Sr2CaTi3Pd6Sb6 (space group P-3m1), (01-16) surface | r2SCAN meta-GGA | E_surf 0.82 J/m^2
triclinic GeNbOI2Cl2F (space group P1, #1) | r2SCAN+D4 | net magnetic moment μ 0.00 μB per atom
orthorhombic NaCa3Nb4O12 (space group Pmmn, #59) | r2SCAN meta-GGA | ρ 4.80 g/cm³ | cohesive energy E_c 6.36 eV/atom | N(E_F) 0.242 per eV per atom
hexagonal ZrTaB4 (space group P6/mmm, #191), spin polarisation off | r2SCAN meta-GGA | average volume per atom 9.7 Å³/atom